Calculated properties

DD-PBE0 on HSE06 geometries run on wurtzite AlN in P63mc, Ti on Al's site next to interstitial H, charge +1, spin 1/2, about Cs symmetry, nucleus: Al with 4 N at 1.89 to 1.90 Å, 3.2 Å from the atom with the most spin, mean of 2 alike (remark: this charge is never the stable one; the isotropic part lacks core polarization) finished: isotropic ²⁷Al HFCC = 3.60 MHz, axial part b of the aluminum-27 hyperfine interaction (A∥ = A_iso + 2b) = 0.66 MHz
DD-PBE0 on HSE06 geometries run on alpha-Al2O3 in R-3c, Cr on Al's site, charge -1, spin 2, about C1 symmetry, nucleus: Al with 6 O at 1.85 to 1.99 Å, 3.47 Å from the atom with the most spin (remark: the isotropic part lacks core polarization) finished: isotropic ²⁷Al HFCC = 2.51 MHz, axial part b of the aluminum-27 hyperfine interaction (A∥ = A_iso + 2b) = 0.57 MHz